Computed values

When InBN2 (P-3m1) is calculated with HSE06, the mean density of states in a window of roughly ±0.2 eV centred on EF is 0.166 states/eV per atom. When UReB3 (P6_3/mmc) ([11-20] axis strained uniaxially by +2.4%) is calculated with r2SCAN, the mean density of states in a window of roughly ±0.2 eV centred on EF is 0.702 states/eV per atom, the ΔE vs. the undeformed cell is 10.33 meV per atom and the applied uniaxial stress (σ > 0 for tension) is 11.76 GPa. We ran r2SCAN on Cr2Ru (Fd-3m) (3 GPa) and found that its mean density of states in a window of roughly ±0.2 eV centred on EF is 0.739 states/eV per atom. We ran rev-vdW-DF2 on VNb2S3Se3 (P3m1) (at the lattice parameters of TaNb2S3Se3) and found that its mean density of states in a window of roughly ±0.2 eV centred on EF is 0.631 states/eV per atom, its spin polarisation in the vicinity of the Fermi level is 9.07 % and its highest spin magnetic moment among all atomic sites is 0.942 μB. When Sc2ZrCo3 (P4/mmm) is calculated with HSE06 (remark: doubtful), the mean density of states in a window of roughly ±0.2 eV centred on EF is 0.321 states/eV per atom and the spin polarisation in the vicinity of the Fermi level is 33.54 %. We ran PBEsol on VIr4Ni3 (I4/mmm) and found that its mean density of states in a window of roughly ±0.2 eV centred on EF is 1.146 states/eV per atom, its Hill shear modulus is 149.4 GPa, its modulus of elasticity (Hill average) is 385.5 GPa, its elastic stiffness constant C11 is 480.0 GPa, its elastic stiffness constant C12 is 227.7 GPa and its elastic stiffness constant C13 is 238.5 GPa. We ran r2SCAN-L on NiPd5C2 (C2) and found that its mean density of states in a window of roughly ±0.2 eV centred on EF is 0.443 states/eV per atom. We ran HSE12s on NiCuAl (Imma) and found that its mean density of states in a window of roughly ±0.2 eV centred on EF is 0.344 states/eV per atom. When NpAsS (P4/nmm) (ε_biax = +1% in the (001) plane) is calculated with r2SCAN, the mean density of states in a window of roughly ±0.2 eV centred on EF is 0.541 states/eV per atom, the spin polarisation in the vicinity of the Fermi level is 72.01 %, the highest spin magnetic moment among all atomic sites is 3.570 μB, the ΔE vs. the undeformed cell is 2.910 meV per atom and the mean in-plane stress σ∥ (positive = tensile) is 2.062 GPa. When Sc2RuPd (Fm-3m) is calculated with optB86b-vdW, the mean density of states in a window of roughly ±0.2 eV centred on EF is 0.375 states/eV per atom, the ⟨vF⟩ is 4.729 10⁵ m/s, the Hill shear modulus is 54.35 GPa, the modulus of elasticity (Hill average) is 144.4 GPa, the elastic stiffness constant C11 is 208.8 GPa and the elastic stiffness constant C12 is 106.3 GPa. We ran PBEsol on WRu3 (Imm2) (-4.5% uniaxial strain along [001]) and found that its mean density of states in a window of roughly ±0.2 eV centred on EF is 0.777 states/eV per atom, its ⟨vF⟩ is 4.930 10⁵ m/s, its ΔE vs. the undeformed cell is 44.45 meV per atom and its applied uniaxial stress (σ > 0 for tension) is -22.74 GPa. When VSn2Se6 (C2/m) ([010] axis strained uniaxially by +2%) is calculated with rev-vdW-DF2, the mean density of states in a window of roughly ±0.2 eV centred on EF is 0.575 states/eV per atom, the spin polarisation in the vicinity of the Fermi level is 49.23 %, the highest spin magnetic moment among all atomic sites is 0.928 μB, the ΔE vs. the undeformed cell is 1.874 meV per atom and the applied uniaxial stress (σ > 0 for tension) is 1.182 GPa.